silicon-I, complex of a substitutional Bi impurity and interstitial Si (Bi_Si–Si_i), net magnetization 1 μB (q = 0), 0 μB (q = -1)
functional: DD-r2SCAN
remark: it has rearranged away from the named sites; such values missed their lab check
energy released on relaxing charge state 0 from the equilibrium geometry of charge state -1 to its own: 0.04 eV
mean number of phonons emitted (Huang–Rhys factor) on relaxing in charge state 0 from the charge -1 geometry: 1.9
ħΩ (charge 0, 0/-1 configuration coordinate): 19 meV
energy released on relaxing charge state -1 from the equilibrium geometry of charge state 0 to its own: 0.04 eV
mean number of phonons emitted (Huang–Rhys factor) on relaxing in charge state -1 from the charge 0 geometry: 1.9
ħΩ (charge -1, 0/-1 configuration coordinate): 19 meV

baddeleyite-type hafnium dioxide, complex of Hf-site Sc and a vacancy on the O sublattice (ScHf–VO), O site with Hf coordination number 3 and average bond distance 2.08 Å, supercell moment 0 μB for charge +1, 1 μB for charge 0, metastable atomic arrangement for charge 0
functional: HISS
remark: such values missed their lab check
energy released on relaxing charge state +1 from the equilibrium geometry of charge state 0 to its own: 1.38 eV
mean number of phonons emitted (Huang–Rhys factor) on relaxing in charge state +1 from the charge 0 geometry: 41
ħΩ (charge +1, +1/0 configuration coordinate): 29 meV
energy released on relaxing charge state 0 from the equilibrium geometry of charge state +1 to its own: 1.35 eV
mean number of phonons emitted (Huang–Rhys factor) on relaxing in charge state 0 from the charge +1 geometry: 39
ħΩ (charge 0, +1/0 configuration coordinate): 30 meV

ZB indium(III) phosphide, In on the P site (InP), net magnetization 3 μB (q = +1), 2 μB (q = 0)
functional: DFT-r2SCAN
remark: such values missed their lab check
energy released on relaxing charge state +1 from the equilibrium geometry of charge state 0 to its own: 0.22 eV
mean number of phonons emitted (Huang–Rhys factor) on relaxing in charge state +1 from the charge 0 geometry: 15
ħΩ (charge +1, +1/0 configuration coordinate): 13 meV
energy released on relaxing charge state 0 from the equilibrium geometry of charge state +1 to its own: 0.24 eV
mean number of phonons emitted (Huang–Rhys factor) on relaxing in charge state 0 from the charge +1 geometry: 15
ħΩ (charge 0, +1/0 configuration coordinate): 15 meV

cubic calcium fluoride, vacancy on the F sublattice (VF), net magnetization 0 μB (q = +1), 1 μB (q = 0)
functional: HISS
remark: such values missed their lab check
energy released on relaxing charge state +1 from the equilibrium geometry of charge state 0 to its own: 2.01 eV
mean number of phonons emitted (Huang–Rhys factor) on relaxing in charge state +1 from the charge 0 geometry: 58
ħΩ (charge +1, +1/0 configuration coordinate): 30 meV
energy released on relaxing charge state 0 from the equilibrium geometry of charge state +1 to its own: 2.00 eV
mean number of phonons emitted (Huang–Rhys factor) on relaxing in charge state 0 from the charge +1 geometry: 53
ħΩ (charge 0, +1/0 configuration coordinate): 33 meV

2H-aluminum nitride, Al-site Ag (AgAl), net magnetization 3 μB (q = +1), 2 μB (q = 0)
functional: DFT-HSE06
remark: such values missed their lab check
energy released on relaxing charge state +1 from the equilibrium geometry of charge state 0 to its own: 0.48 eV
mean number of phonons emitted (Huang–Rhys factor) on relaxing in charge state +1 from the charge 0 geometry: 8.0
ħΩ (charge +1, +1/0 configuration coordinate): 45 meV
energy released on relaxing charge state 0 from the equilibrium geometry of charge state +1 to its own: 0.50 eV
mean number of phonons emitted (Huang–Rhys factor) on relaxing in charge state 0 from the charge +1 geometry: 8.0
ħΩ (charge 0, +1/0 configuration coordinate): 47 meV

4H-silicon carbide, complex of a vacancy on the Si sublattice and F in an interstitial position (V_Si–F_i), quasi-cubic Si site, spin moment 2 μB in charge state -1 and 1 μB in charge state -2
functional: DFT-HSE06
remark: the spin is unsure; such values missed their lab check
energy released on relaxing charge state -1 from the equilibrium geometry of charge state -2 to its own: 0.35 eV
mean number of phonons emitted (Huang–Rhys factor) on relaxing in charge state -1 from the charge -2 geometry: 8.0
ħΩ (charge -1, -1/-2 configuration coordinate): 36 meV
energy released on relaxing charge state -2 from the equilibrium geometry of charge state -1 to its own: 0.41 eV
mean number of phonons emitted (Huang–Rhys factor) on relaxing in charge state -2 from the charge -1 geometry: 7.5
ħΩ (charge -2, -1/-2 configuration coordinate): 48 meV

2H-tungsten disulphide in P63/mmc, S-site Cl (ClS), net magnetization 0 μB (q = +1), 1 μB (q = 0)
functional: DFT-r2SCAN
remark: from an extrapolated curve; such values missed their lab check
energy released on relaxing charge state 0 from the equilibrium geometry of charge state +1 to its own: 0.10 eV
mean number of phonons emitted (Huang–Rhys factor) on relaxing in charge state 0 from the charge +1 geometry: 7.3

2H-tungsten diselenide in P63/mmc, vacancy on the W sublattice (VW), net magnetization 2 μB (q = -2), 1 μB (q = -3)
functional: DD-r2SCAN
remark: the spin is unsure; an unsure charge correction; such values missed their lab check
energy released on relaxing charge state -2 from the equilibrium geometry of charge state -3 to its own: 0.07 eV
mean number of phonons emitted (Huang–Rhys factor) on relaxing in charge state -2 from the charge -3 geometry: 5.9
ħΩ (charge -2, -2/-3 configuration coordinate): 11 meV
energy released on relaxing charge state -3 from the equilibrium geometry of charge state -2 to its own: 0.05 eV
mean number of phonons emitted (Huang–Rhys factor) on relaxing in charge state -3 from the charge -2 geometry: 4.2
ħΩ (charge -3, -2/-3 configuration coordinate): 11 meV

wurtzite ZnO in P63mc, Os on Zn's site, net spin 2 μB at charge +2 and 3 μB at charge +1, in a metastable form at charge +2
functional: HISS
remark: a lower electronic state was found; the spin is unsure; such values missed their lab check
energy released on relaxing charge state +2 from the equilibrium geometry of charge state +1 to its own: 1.32 eV
mean number of phonons emitted (Huang–Rhys factor) on relaxing in charge state +2 from the charge +1 geometry: 50
ħΩ (charge +2, +2/+1 configuration coordinate): 23 meV
ħΩ (charge +1, +2/+1 configuration coordinate): 24 meV
PL FWHM (0 K, hole capture, initial charge +1): 0.43 eV

C (carbon) in Fd-3m, substitutional Na impurity (NaC), net magnetization 2 μB (q = -1), 1 μB (q = -2)
functional: DFT-r2SCAN
remark: the spin is unsure; such values missed their lab check
energy released on relaxing charge state -1 from the equilibrium geometry of charge state -2 to its own: 0.04 eV
mean number of phonons emitted (Huang–Rhys factor) on relaxing in charge state -1 from the charge -2 geometry: 1.2
ħΩ (charge -1, -1/-2 configuration coordinate): 38 meV
energy released on relaxing charge state -2 from the equilibrium geometry of charge state -1 to its own: 0.05 eV
mean number of phonons emitted (Huang–Rhys factor) on relaxing in charge state -2 from the charge -1 geometry: 1.3
ħΩ (charge -2, -1/-2 configuration coordinate): 36 meV

ordered Hf0.5Zr0.5O2 in Pc, Hf-site Ag (AgHf), μ_tot(q = +1) = 2 μB, μ_tot(q = 0) = 1 μB, q = 0 in a metastable atomic configuration
functional: DD-r2SCAN
remark: the same atoms are lower as another defect; such values missed their lab check
energy released on relaxing charge state +1 from the equilibrium geometry of charge state 0 to its own: 1.05 eV
mean number of phonons emitted (Huang–Rhys factor) on relaxing in charge state +1 from the charge 0 geometry: 30
ħΩ (charge +1, +1/0 configuration coordinate): 28 meV
energy released on relaxing charge state 0 from the equilibrium geometry of charge state +1 to its own: 1.27 eV
mean number of phonons emitted (Huang–Rhys factor) on relaxing in charge state 0 from the charge +1 geometry: 34
ħΩ (charge 0, +1/0 configuration coordinate): 32 meV

β-gallia, complex of O-site N and a vacancy on the O sublattice (NO–VO), first O site 4-coordinate by Ga, mean 2.01 Å, second O site 3-coordinate by Ga, mean 1.87 Å, spin-only moments 1 μB (charge 0) and 0 μB (charge -1), charge 0 in a higher-lying local minimum
functional: DFT-HSE06
remark: one charge is never the lowest (negative U); such values missed their lab check
energy released on relaxing charge state 0 from the equilibrium geometry of charge state -1 to its own: 1.21 eV
mean number of phonons emitted (Huang–Rhys factor) on relaxing in charge state 0 from the charge -1 geometry: 40
ħΩ (charge 0, 0/-1 configuration coordinate): 25 meV
energy released on relaxing charge state -1 from the equilibrium geometry of charge state 0 to its own: 1.39 eV
mean number of phonons emitted (Huang–Rhys factor) on relaxing in charge state -1 from the charge 0 geometry: 38
ħΩ (charge -1, 0/-1 configuration coordinate): 32 meV

wurtzite gallium(III) nitride, complex of N-site F and N-site S (FN–SN), μ_tot(q = +3) = 0 μB, μ_tot(q = +2) = 1 μB, q = +3 in a metastable atomic configuration
functional: DD-r2SCAN
remark: one charge is never the lowest (negative U); the pair isn't bound at some charges; from an extrapolated curve; such values missed their lab check
energy released on relaxing charge state +2 from the equilibrium geometry of charge state +3 to its own: 1.36 eV

monoclinic ZrO2 in P21/c, Ni on Zr's site, net spin 2 μB at charge 0 and 1 μB at charge -1
functional: HISS
remark: the same atoms are lower as another defect; a lower electronic state was found; such values missed their lab check
energy released on relaxing charge state 0 from the equilibrium geometry of charge state -1 to its own: 1.51 eV
mean number of phonons emitted (Huang–Rhys factor) on relaxing in charge state 0 from the charge -1 geometry: 38
ħΩ (charge 0, 0/-1 configuration coordinate): 36 meV
energy released on relaxing charge state -1 from the equilibrium geometry of charge state 0 to its own: 1.47 eV
mean number of phonons emitted (Huang–Rhys factor) on relaxing in charge state -1 from the charge 0 geometry: 34
ħΩ (charge -1, 0/-1 configuration coordinate): 39 meV

zinc-blende SiGe in F-43m, B on Si's site next to a vacancy of Si, an ordered alloy, net spin 1 μB at charge 0 and 2 μB at charge -1
functional: DFT-r2SCAN
remark: the spin is unsure; such values missed their lab check
energy released on relaxing charge state 0 from the equilibrium geometry of charge state -1 to its own: 0.04 eV
mean number of phonons emitted (Huang–Rhys factor) on relaxing in charge state 0 from the charge -1 geometry: 3.6
ħΩ (charge 0, 0/-1 configuration coordinate): 10 meV
energy released on relaxing charge state -1 from the equilibrium geometry of charge state 0 to its own: 0.06 eV
mean number of phonons emitted (Huang–Rhys factor) on relaxing in charge state -1 from the charge 0 geometry: 4.7
ħΩ (charge -1, 0/-1 configuration coordinate): 13 meV

bixbyite In2O3 in Ia-3, N on O's site, net spin 2 μB at charge +3 and 1 μB at charge +2
functional: DD-r2SCAN
remark: such values missed their lab check
energy released on relaxing charge state +3 from the equilibrium geometry of charge state +2 to its own: 1.36 eV
mean number of phonons emitted (Huang–Rhys factor) on relaxing in charge state +3 from the charge +2 geometry: 45
ħΩ (charge +3, +3/+2 configuration coordinate): 28 meV
energy released on relaxing charge state +2 from the equilibrium geometry of charge state +3 to its own: 1.46 eV
mean number of phonons emitted (Huang–Rhys factor) on relaxing in charge state +2 from the charge +3 geometry: 46
ħΩ (charge +2, +3/+2 configuration coordinate): 29 meV